{"compound": "Al1 As1 Ga3 Sb3", "space_group": "P1", "system": "point defect Te_Sb (site 2 of 3), on 1 of 12 sublattice sites", "method": "PET-MAD-S 1.6 (machine-learned potential)", "ΔE_sub [eV]": -0.2}
{"compound": "Au2 Nb9 Pd25", "space_group": "C2", "system": "widely separated impurity pair", "method": "r2SCAN meta-GGA", "remark": "doubtful: the reference from which the result counts may be unsound", "pair interaction energy E_int (negative values indicate attraction) [eV]": 0.078}
{"compound": "Ga5Al3P8", "space_group": "Pm", "system": "Sn substituting for P (site 1 of 8), 1 in 16", "method": "r2SCAN meta-GGA", "lattice constant a [angstrom]": 6.714, "b-axis lattice constant [angstrom]": 3.888, "c lattice constant [angstrom]": 12.98, "avg. dopant–NN distance (4 neighbors) [angstrom]": 2.558, "volume change per atom [%]": 2.370}
{"compound": "O8 P2 Ru1 Sr1", "space_group": "C2/m", "system": "point defect N_O (site 1 of 3), x_N = 3.12%", "method": "HSE06 hybrid DFT", "calculated largest energy gap near the Fermi level [eV]": 2.024, "calculated energy gap between occupied and unoccupied states [eV]": 2.024, "net spin magnetic moment per cell [Bohr magnetons]": 7, "maximum spin magnetic moment on a single atom [Bohr magnetons]": 1.294}